Calculated properties

According to HSE06+D3, CaO$_{4}$Br$_{2}$ (space group Ccce) has a computed electronic band gap of 3.68 eV. According to HSE, FeSeS (space group Pmn2$_{1}$) has a computed electronic band gap of 1.82 eV. At the GGA-PBEsol level, Pb6SSe3Te2 (space group Pmm2) shows a mean atomic volume of 29.6 Å3/atom. At the PBEsol+D3 level, chloromagnesite (MgCl$_{2}$) (sheared by +3.6% between the [1-100] and [11-20] axes) shows a strain energy of 2.350 meV/atom and a shear stress τ of 0.984 GPa. According to r²SCAN, WMoRu$_{3}$Ag$_{3}$ (space group Amm2) (cell parameters taken from WMoRu$_{3}$Ir$_{3}$) has an average nearest-neighbour interatomic distance of 2.605 Å and an average of the 12 shortest interatomic distances from the Ag site of 2.729 Å. At the rVV10 level, ZrHf$_{2}$SSe$_{5}$ (space group P3m1) (external pressure of 0.5 GPa) shows a lowest zone-centre optic mode frequency (negative when imaginary) of 19.74 cm-1. According to r²SCAN, CsRbCdCa2O4 (space group Cm) has an average of the 4 shortest interatomic distances from the Ca site of 2.255 Å. According to PET-OMat-S (machine-learned potential), TiIrGe (space group P-6m2) (+1.5% uniaxial strain along [0001], other dimensions held) has a strain energy of 3.084 meV/atom and a uniaxial tensile stress (negative in compression) of 4.136 GPa. According to WC, SrAgBi (space group I4$_{1}$md) (external pressure of 2 GPa) has a density of states within about 0.2 eV of the Fermi energy of 0.337 states/eV per atom. According to GGA-PBEsol, Sc$_{2}$SbTe (space group R-3m) has a lowest zone-centre optic mode frequency (negative when imaginary) of 119.9 cm-1, a phonon-induced electrical resistivity parallel to the basal plane at 300 K of 23.06 uOhm cm, a c-axis ρ$_{e}$-ph at 300 K of 25.14 uOhm cm, a λ of 0.293 and an average distance an electron travels between collisions at 300 K of 6.965 nm. According to PBEsol+D3(BJ), CsIO$_{3}$ (space group Pmn2$_{1}$) (remark: without LO-TO splitting) has a highest phonon wavenumber at q = 0 (without LO–TO splitting) of 697 cm-1. At the GGA-PBEsol level, CaTaO3 (space group P4/mbm) shows a bulk modulus B$_{0}$ of 182 GPa. At the GGA-PBEsol level, Rb$_{2}$CdHgSb$_{2}$ (space group P-6m2) shows a formation energy of -0.37 eV per atom. At the DD-RSH-CAM level, CdHgZn$_{2}$Te$_{4}$ (space group Cm) (uniaxial [100] strain of +2%) shows a computed electronic band gap of 1.37 eV. At the GGA-PBEsol level, YAgSe$_{2}$ (space group P-3m1) shows a Θ$_{D}$ (elastic) of 219.0 K. At the WC level, TaAuCuZn (space group F-43m) shows a density of states within about 0.2 eV of the Fermi energy of 0.456 states/eV per atom and an average v$_{F}$ of 4.603 10⁵ m/s.